DFT results

Q: What does r²SCAN+rVV10//rev-vdW-DF2 give for Ru(Me-amd)2(CO)2 adsorbed on Ru(0001) precovered with 1.9 Me-amd per nm² (1.59 nm² cell, Me-amd: N,N'-dimethylacetamidinate) (remark: the same calculation in rev-vdW-DF2 missed its lab check on clean surfaces)?
A: The energy of adsorption (negative = exothermic) is -4.24 eV and the adsorption energy relative to that on the clean surface (positive = destabilized) is 1.29 eV.

Task: estimate the RPBE//rev-vdW-DF2 result for (CH3)3CNH2 adsorbed on Mo(110) precovered with 1.1 PhMe per nm² (slab cell with a surface area of 1.75 nm²) (remark: the same calculation in rev-vdW-DF2 missed its lab check on clean surfaces).
Answer: energy of adsorption (negative = exothermic) -0.16 eV

Task: estimate the RPBE-D3//r²SCAN+rVV10 result for CH4 adsorbed on bare amorphous HfO2 (coverage 0.84 per nm², intact) (remark: not checked against measurements; one small patch, and a learned potential made the glass).
Answer: adsorption energy, defined as E(adsorbate/surface) − E(surface) − E(free adsorbate) -0.27 eV